DFT results

compound & case & method & remark & result \\
\hline
α-cristobalite SiO2(101) with 4.9 single silanols per nm² & etch step (*O)SiF3 + CF2(g) → SiF3-CF2-*O (CF2 inserting into the Si-O back bond; once the site has reacted with 2 HF), 1.63 nm² cell & RPBE//r2SCAN+rVV10 & not checked against measurements & adsorption energy before reaction (negative if bound) -0.02 eV; reaction energy (from the separated reactants to the product) -0.37 eV; reaction energy (from the separated reactants to the product, at the best site found) -0.53 eV \\
Si(100)-(2×1), with one F on each dimer atom & etch step (*Si)SiF3 + H(g) → *Si• + SiHF3(g) (H• breaking the last Si-Si back bond; once the site has reacted with 2 F2), 1.18 nm² cell & HSE06-D3(BJ)//r2SCAN+rVV10 & not checked against measurements & adsorption energy before reaction (negative if bound) -0.01 eV; reaction energy (from the separated reactants to the separated products) -1.63 eV; reaction energy (from the separated reactants to the adsorbed products, before desorption) -2.07 eV; desorption energy of the gaseous product 0.44 eV \\
Si$_{0.5}$Ge$_{0.5}$(100) 2×1 with a single H bonded to each dimer atom & etch step (*Ge)GeF3 + HF(g) → *GeH + GeF4(g) (HF breaking the last Ge-Ge back bond; once the site has reacted with 2 HF), 1.22 nm² cell & ωB97M-V//r2SCAN+rVV10 & not checked against measurements; one random arrangement of the alloy & adsorption energy before reaction (negative if bound) -0.40 eV; reaction energy (from the separated reactants to the separated products) 0.42 eV; reaction energy (from the separated reactants to the adsorbed products, before desorption) 0.08 eV; desorption energy of the gaseous product 0.35 eV \\